Relaxed structures from a DFT study of the ligand transfer F* + TiCl4 → Cl* + TiFCl3, which hands Cl to a top Sc atom (originally bonded to 5 F; already with 1 Cl in place of as many F) on ScF3(100) at its fivefold site

They can include metastable forms and reference structures, such as a clean host or a free molecule. Learned potentials proposed many of the starting structures, and made any amorphous part.

A slab (Cl5F89Sc30Ti), relaxed in r2SCAN+rVV10 with the first 35 atoms held:
125
Lattice="12.7155 0 0 0 12.7155 0 0 0 27.5" pbc="T T F"
F 8.837 1.39 6.002
F 1.21 3.934 6.002
F 6.298 6.477 6
F 11.379 9.02 6.001
F 3.749 11.561 6.002
Sc 8.912 1.263 7.825
Sc 1.282 3.806 7.824
Sc 6.368 6.349 7.822
Sc 11.455 8.892 7.823
Sc 3.825 11.435 7.824
F 10.866 0.598 7.906
F 0.639 1.844 7.917
F 3.237 3.141 7.907
F 5.725 4.387 7.915
F 8.323 5.684 7.906
F 10.812 6.931 7.918
F 0.694 8.227 7.902
F 3.183 9.474 7.919
F 5.78 10.771 7.904
F 8.268 12.017 7.918
F 4.487 0.663 8.087
F 6.963 1.904 8.101
F 9.573 3.205 8.089
F 12.049 4.447 8.099
F 1.943 5.748 8.091
F 4.419 6.989 8.096
F 7.029 8.292 8.088
F 9.506 9.533 8.1
F 12.117 10.835 8.087
F 1.877 12.076 8.102
Sc 0.005 0.001 8.293
Sc 5.091 2.544 8.293
Sc 10.177 5.087 8.293
Sc 2.548 7.63 8.292
Sc 7.634 10.173 8.293
F 8.953 1.158 9.999
F 1.352 3.698 9.977
F 6.426 6.201 10.004
F 11.526 8.786 9.976
F 3.89 11.316 9.977
F 12.662 0.11 10.21
F 5.027 2.71 10.206
F 10.061 5.265 10.197
F 2.465 7.762 10.208
F 7.547 10.373 10.191
F 6.976 8.283 11.834
Sc 1.271 3.809 11.93
F 12.062 4.412 11.913
Sc 11.454 8.886 11.929
Sc 3.825 11.446 11.93
F 4.418 0.656 11.955
Sc 8.903 1.261 11.98
F 6.969 1.866 12.039
F 9.509 3.203 11.952
F 1.868 5.737 12.036
Sc 6.369 6.362 11.978
F 4.432 6.952 11.997
F 9.532 9.508 11.971
F 12.058 10.805 12.046
F 1.899 12.038 12.015
F 10.825 0.653 12.181
F 0.679 1.894 12.2
F 3.179 3.226 12.195
Sc 10.177 5.071 12.22
F 10.852 6.973 12.169
F 0.647 8.298 12.213
F 3.225 9.534 12.206
Sc 7.633 10.154 12.207
F 5.736 10.84 12.224
F 8.304 12.051 12.204
Sc 5.086 2.547 12.263
F 5.767 4.448 12.268
F 8.285 5.752 12.278
Sc 2.555 7.627 12.271
Sc 0.004 12.706 12.275
F 8.92 1.496 14.003
F 1.125 3.931 14.014
F 6.3 6.669 14.02
F 11.328 8.93 14.011
F 3.783 11.614 14.005
F 7.615 9.706 14.134
F 5.007 2.377 14.207
F 10.439 4.935 14.184
F 2.599 7.546 14.226
F 0.058 12.586 14.229
F 8.25 11.986 15.066
F 8.314 5.751 15.715
Sc 8.81 1.052 15.94
Sc 1.229 3.806 15.93
F 5.773 4.52 15.888
Sc 11.431 8.822 15.922
Sc 3.814 11.491 15.92
Sc 6.422 6.431 15.984
F 10.725 0.511 16.102
F 6.975 1.796 16.096
F 0.6 1.927 16.124
F 9.52 3.028 16.094
F 0.588 8.217 16.094
F 3.23 9.598 16.148
Sc 7.692 10.301 16.064
F 5.727 10.846 16.107
F 3.096 3.184 16.185
Sc 10.11 4.948 16.187
F 4.524 7.006 16.248
F 1.943 12.042 16.248
Sc 5.102 2.604 16.316
F 1.872 5.663 16.251
F 10.809 6.931 16.253
F 9.557 9.486 16.25
F 12.062 10.671 16.275
F 4.414 0.614 16.37
F 12.075 4.399 16.433
Sc 2.574 7.625 16.359
F 7.03 8.368 16.366
Sc 12.679 12.666 16.366
Cl 8.223 11.948 17.849
F 5.269 2.868 18.124
F 9.466 5.003 18.058
F 12.677 0.053 18.191
F 2.463 7.729 18.183
Cl 6.811 6.064 18.527
Cl 8.678 2.374 19.02
Ti 8.219 4.473 19.575
Cl 6.636 4.022 21.009
Cl 9.692 5.283 20.957

A slab (Cl5F89Sc30Ti), relaxed in r2SCAN+rVV10 with the first 35 atoms held:
125
Lattice="12.7155 0 0 0 12.7155 0 0 0 27.5" pbc="T T F"
F 8.837 1.39 6.002
F 1.21 3.934 6.002
F 6.298 6.477 6
F 11.379 9.02 6.001
F 3.749 11.561 6.002
Sc 8.912 1.263 7.825
Sc 1.282 3.806 7.824
Sc 6.368 6.349 7.822
Sc 11.455 8.892 7.823
Sc 3.825 11.435 7.824
F 10.866 0.598 7.906
F 0.639 1.844 7.917
F 3.237 3.141 7.907
F 5.725 4.387 7.915
F 8.323 5.684 7.906
F 10.812 6.931 7.918
F 0.694 8.227 7.902
F 3.183 9.474 7.919
F 5.78 10.771 7.904
F 8.268 12.017 7.918
F 4.487 0.663 8.087
F 6.963 1.904 8.101
F 9.573 3.205 8.089
F 12.049 4.447 8.099
F 1.943 5.748 8.091
F 4.419 6.989 8.096
F 7.029 8.292 8.088
F 9.506 9.533 8.1
F 12.117 10.835 8.087
F 1.877 12.076 8.102
Sc 0.005 0.001 8.293
Sc 5.091 2.544 8.293
Sc 10.177 5.087 8.293
Sc 2.548 7.63 8.292
Sc 7.634 10.173 8.293
F 8.959 1.155 10.002
F 1.285 3.725 9.999
F 6.364 6.217 9.975
F 11.503 8.775 9.978
F 3.904 11.334 9.977
F 12.643 0.12 10.206
F 5.07 2.692 10.206
F 10.181 5.234 10.202
F 2.5 7.753 10.211
F 7.554 10.356 10.198
F 6.941 8.292 11.848
Sc 6.362 6.362 11.928
Sc 11.447 8.888 11.932
Sc 3.819 11.45 11.931
F 4.426 0.655 12.01
Sc 8.904 1.263 11.983
F 6.975 1.868 12.03
F 9.519 3.201 11.957
Sc 1.28 3.807 11.976
F 1.867 5.75 12.028
F 9.516 9.492 12.009
F 12.042 10.806 11.999
F 1.896 12.041 11.985
F 3.203 3.215 12.1
F 12.059 4.416 12.148
F 8.276 5.77 12.061
F 4.442 6.955 12.092
F 10.819 0.65 12.212
F 0.668 1.887 12.205
Sc 10.163 5.079 12.231
F 10.852 6.976 12.197
F 0.642 8.307 12.199
F 3.227 9.535 12.172
Sc 7.623 10.159 12.221
F 5.733 10.85 12.234
F 8.305 12.048 12.212
Sc 5.095 2.55 12.271
F 5.773 4.461 12.261
Sc 2.545 7.632 12.274
Sc 0.001 12.702 12.267
F 8.875 1.507 14.009
F 1.375 3.876 14.01
F 6.504 6.587 14.024
F 11.359 8.963 14.02
F 3.741 11.571 14.009
F 5.073 2.46 14.224
F 9.921 5.113 14.2
F 2.604 7.618 14.229
F 7.57 9.689 14.153
F 0.066 12.474 14.208
F 8.2 11.994 15.075
F 12.033 4.444 15.749
Sc 8.803 1.065 15.943
F 0.573 1.895 15.935
Sc 6.421 6.454 15.943
Sc 11.424 8.841 15.934
Sc 3.79 11.479 15.926
F 10.707 0.491 16.012
Sc 1.23 3.794 15.977
F 9.45 3.059 16.105
F 5.79 4.566 16.055
F 0.575 8.226 16.14
Sc 7.672 10.315 16.076
F 5.701 10.812 16.123
F 6.978 1.808 16.19
F 3.119 3.166 16.165
Sc 10.145 4.946 16.207
F 1.904 5.687 16.151
F 4.557 7.033 16.243
F 9.536 9.5 16.228
F 3.211 9.593 16.183
F 4.426 0.597 16.323
F 10.773 6.959 16.26
F 12.045 10.679 16.342
F 1.93 12.036 16.292
Sc 12.67 12.689 16.328
Sc 5.08 2.594 16.36
F 8.256 5.756 16.415
Sc 2.555 7.613 16.36
F 7.032 8.338 16.446
Cl 8.2 11.945 17.86
F 12.609 0.258 18.139
F 10.685 4.607 18.083
F 5.126 2.778 18.178
F 2.516 7.67 18.189
Cl 0.747 3.839 18.529
Cl 9.772 2.003 18.997
Ti 11.389 3.411 19.576
Cl 12.377 2.084 21.001
Cl 10.695 4.925 20.981

A slab (Cl5F89Sc30Ti), relaxed in r2SCAN+rVV10 with the first 35 atoms held:
125
Lattice="12.7155 0 0 0 12.7155 0 0 0 27.5" pbc="T T F"
F 8.837 1.39 6.002
F 1.21 3.934 6.002
F 6.298 6.477 6
F 11.379 9.02 6.001
F 3.749 11.561 6.002
Sc 8.912 1.263 7.825
Sc 1.282 3.806 7.824
Sc 6.368 6.349 7.822
Sc 11.455 8.892 7.823
Sc 3.825 11.435 7.824
F 10.866 0.598 7.906
F 0.639 1.844 7.917
F 3.237 3.141 7.907
F 5.725 4.387 7.915
F 8.323 5.684 7.906
F 10.812 6.931 7.918
F 0.694 8.227 7.902
F 3.183 9.474 7.919
F 5.78 10.771 7.904
F 8.268 12.017 7.918
F 4.487 0.663 8.087
F 6.963 1.904 8.101
F 9.573 3.205 8.089
F 12.049 4.447 8.099
F 1.943 5.748 8.091
F 4.419 6.989 8.096
F 7.029 8.292 8.088
F 9.506 9.533 8.1
F 12.117 10.835 8.087
F 1.877 12.076 8.102
Sc 0.005 0.001 8.293
Sc 5.091 2.544 8.293
Sc 10.177 5.087 8.293
Sc 2.548 7.63 8.292
Sc 7.634 10.173 8.293
F 8.946 1.154 9.994
F 1.329 3.711 9.978
F 6.427 6.239 9.971
F 11.534 8.771 9.977
F 3.911 11.38 10.016
F 12.653 0.117 10.207
F 5.006 2.639 10.203
F 10.113 5.251 10.207
F 2.455 7.723 10.209
F 7.535 10.357 10.195
F 9.478 3.215 11.922
Sc 1.268 3.804 11.933
Sc 6.367 6.369 11.924
F 6.93 8.299 11.878
Sc 11.451 8.883 11.93
F 9.52 9.485 11.929
Sc 8.91 1.272 11.97
F 6.958 1.839 12.04
F 12.057 4.394 12.03
F 1.853 5.736 12.044
F 4.429 6.923 12.019
F 12.041 10.81 12.02
Sc 3.824 11.436 11.999
F 1.894 12.032 12.016
F 4.41 0.666 12.149
F 5.8 4.446 12.11
F 3.248 9.503 12.125
F 10.827 0.678 12.184
F 0.691 1.888 12.186
Sc 5.092 2.558 12.229
F 3.193 3.232 12.156
F 8.28 5.798 12.224
F 10.868 6.968 12.21
F 0.647 8.309 12.239
Sc 7.641 10.165 12.215
F 8.331 12.053 12.206
Sc 10.166 5.072 12.27
Sc 2.548 7.623 12.275
F 5.761 10.867 12.259
Sc 0.005 12.701 12.271
F 8.901 1.55 13.998
F 1.245 3.885 14.01
F 6.299 6.517 14.026
F 11.291 8.998 14.002
F 3.71 11.411 14.041
F 7.7 9.649 14.137
F 5.133 2.784 14.193
F 10.196 4.915 14.226
F 2.634 7.553 14.232
F 0.03 12.597 14.219
F 8.318 11.964 15.04
F 4.424 0.712 15.76
Sc 8.834 1.065 15.914
Sc 1.253 3.808 15.927
Sc 6.379 6.455 15.949
Sc 11.412 8.832 15.913
F 5.777 10.827 15.921
Sc 7.701 10.314 16.038
Sc 3.835 11.501 16.02
F 10.729 0.51 16.076
F 6.967 1.835 16.109
F 0.659 1.923 16.131
F 8.211 5.731 16.109
F 10.785 6.959 16.139
F 0.574 8.229 16.083
Sc 5.091 2.571 16.195
F 1.897 5.667 16.224
F 3.236 9.585 16.198
F 1.939 12.061 16.207
F 9.468 2.972 16.297
F 3.156 3.224 16.253
F 12.109 4.383 16.285
F 5.75 4.537 16.317
F 4.516 7.005 16.304
F 9.547 9.51 16.321
F 12.059 10.68 16.273
Sc 10.118 4.942 16.366
Sc 2.544 7.652 16.372
F 7.014 8.327 16.404
Sc 12.699 12.665 16.36
Cl 8.128 12.057 17.818
F 4.967 1.992 18.088
F 12.652 0.068 18.183
F 10.043 5.103 18.185
F 2.434 7.653 18.197
Cl 4.312 11.911 18.512
Ti 5.526 0.942 19.699
Cl 7.317 2.242 19.672
Cl 4.076 1.887 20.997
Cl 6.345 12.102 21.006

A slab (Cl2F88Sc30), relaxed in r2SCAN+rVV10 with the first 35 atoms held:
120
Lattice="12.7155 0 0 0 12.7155 0 0 0 27.5" pbc="T T F"
F 8.837 1.39 6.002
F 1.21 3.934 6.002
F 6.298 6.477 6
F 11.379 9.02 6.001
F 3.749 11.561 6.002
Sc 8.912 1.263 7.825
Sc 1.282 3.806 7.824
Sc 6.368 6.349 7.822
Sc 11.455 8.892 7.823
Sc 3.825 11.435 7.824
F 10.866 0.598 7.906
F 0.639 1.844 7.917
F 3.237 3.141 7.907
F 5.725 4.387 7.915
F 8.323 5.684 7.906
F 10.812 6.931 7.918
F 0.694 8.227 7.902
F 3.183 9.474 7.919
F 5.78 10.771 7.904
F 8.268 12.017 7.918
F 4.487 0.663 8.087
F 6.963 1.904 8.101
F 9.573 3.205 8.089
F 12.049 4.447 8.099
F 1.943 5.748 8.091
F 4.419 6.989 8.096
F 7.029 8.292 8.088
F 9.506 9.533 8.1
F 12.117 10.835 8.087
F 1.877 12.076 8.102
Sc 0.005 0.001 8.293
Sc 5.091 2.544 8.293
Sc 10.177 5.087 8.293
Sc 2.548 7.63 8.292
Sc 7.634 10.173 8.293
F 8.996 1.23 9.993
F 1.338 3.723 9.977
F 6.445 6.277 9.983
F 11.546 8.873 9.975
F 3.905 11.333 9.977
F 12.621 0.079 10.211
F 5.007 2.672 10.205
F 10.049 5.112 10.204
F 2.47 7.742 10.212
F 7.522 10.215 10.207
Sc 1.285 3.806 11.933
Sc 6.37 6.363 11.938
F 10.859 6.971 11.923
Sc 11.452 8.888 11.932
Sc 3.826 11.444 11.932
F 4.435 0.653 12.025
Sc 8.914 1.265 11.973
F 6.99 1.902 12.002
F 12.066 4.405 12.019
F 4.445 6.969 12.011
F 9.53 9.498 12.023
F 1.898 12.037 11.958
F 8.313 12.054 11.998
F 0.692 1.892 12.146
F 1.879 5.735 12.051
F 6.98 8.283 12.1
F 12.047 10.807 12.144
F 10.839 0.68 12.222
F 3.192 3.219 12.194
F 9.525 3.199 12.153
F 5.761 4.456 12.16
Sc 10.186 5.097 12.234
F 8.281 5.751 12.222
F 0.651 8.303 12.22
F 3.226 9.528 12.185
F 5.733 10.84 12.23
Sc 5.102 2.548 12.266
Sc 2.553 7.629 12.279
Sc 7.644 10.188 12.269
Sc 0.014 12.709 12.274
F 8.735 1.085 13.995
F 1.181 3.871 14.01
F 6.3 6.437 14.012
F 11.298 8.724 14.011
F 3.704 11.57 13.999
F 5.124 2.505 14.217
F 10.405 5.502 14.174
F 2.62 7.536 14.237
F 7.762 10.25 14.232
F 0.167 12.652 14.222
F 9.562 3.286 15.051
Sc 8.985 1.482 15.916
Sc 1.279 3.791 15.926
Sc 6.382 6.446 15.927
Sc 11.4 8.787 15.932
Sc 3.822 11.479 15.915
F 10.839 0.741 15.984
F 3.154 3.205 16.106
Sc 10.131 4.924 16.092
F 0.568 8.187 16.12
F 7.043 8.309 16.115
F 12.072 10.664 16.11
F 5.719 10.873 16.063
F 4.465 0.617 16.239
F 0.679 1.929 16.25
F 7.082 2.021 16.169
F 12.093 4.427 16.241
F 5.758 4.567 16.162
F 8.268 5.74 16.188
F 9.583 9.517 16.243
F 3.209 9.589 16.151
F 1.899 5.652 16.27
F 4.531 7.031 16.309
Sc 7.682 10.318 16.347
F 1.969 12.062 16.325
F 8.358 12.261 16.261
Sc 12.698 12.659 16.35
Sc 5.127 2.59 16.358
F 10.771 6.911 16.448
Sc 2.548 7.631 16.38
Cl 9.592 3.205 17.841
F 5.048 2.654 18.183
F 2.452 7.706 18.202
F 12.515 12.609 18.166
Cl 7.526 10.173 18.65
